DFT results

We ran r2SCAN on Sc8AlC4 (I4/m) and found that its computed band gap E_g is 0.00 eV.
When KCeCr2O8 (P-3m1) is calculated with HSE06, the computed band gap E_g is 1.93 eV.
We ran HSE06 on Ce3CuSiS7 (P63) and found that its computed band gap E_g is 2.61 eV.
We ran r2SCAN on Fe3Ir12V (#123) and found that its computed band gap E_g is 0.00 eV.
We ran HSE06 on LaSe3Y (#62) and found that its computed band gap E_g is 1.19 eV.
When HIY (#166) is calculated with HSE06, the computed band gap E_g is 0.00 eV.
When AgF8LiZn2 (#65) is calculated with HSE06, the computed band gap E_g is 1.64 eV.
We ran HSE06 on K3ScCr2Se6 (C2/m) and found that its computed band gap E_g is 1.76 eV.
When CFSSc3 (#11) is calculated with HSE06, the computed band gap E_g is 0.00 eV.
We ran GW (G0W0@r²SCAN) on ScAlSe3 (Ama2) and found that its computed band gap E_g is 3.10 eV.
We ran r²SCAN+rVV10 on ordered LaAs0.2P0.8 (#71) and found that its computed band gap E_g is 0.00 eV.
When CeCl2RbTe (#63) is calculated with r²SCAN+rVV10, the computed band gap E_g is 0.49 eV.
We ran HSE06 on C4H12BrP (#186) and found that its computed band gap E_g is 5.70 eV.
We ran HSE06 on BiCl6CsIn2 (#146) and found that its computed band gap E_g is 3.50 eV.
We ran HSE06 on CaCu2F8 (I422) and found that its computed band gap E_g is 3.85 eV.
We ran HSE06 on Tl2MnPdBr6 (C2/m) and found that its computed band gap E_g is 1.95 eV.
We ran r2SCAN on Ag2Ca2Y (#127) and found that its computed band gap E_g is 0.00 eV.
When At6Cs2KSc (#225) is calculated with HSE06, the computed band gap E_g is 3.10 eV.
We ran HSE06 on SrCd2UO6 (R3) and found that its computed band gap E_g is 3.83 eV.
When Cd2TiO4 (Fd-3m) is calculated with HSE06, the computed band gap E_g is 3.93 eV.
When Cs2Mo3O12U (#13) is calculated with HSE06, the computed band gap E_g is 0.84 eV.
When O3PdSr2 (#71) is calculated with GW (G0W0@r²SCAN), the computed band gap E_g is 2.17 eV.
We ran HSE06 on Rb2NiCo2S4 (Fmmm) and found that its computed band gap E_g is 2.32 eV.
We ran HSE06 on Cs2Ni2PtSe4 (#69) and found that its computed band gap E_g is 1.94 eV.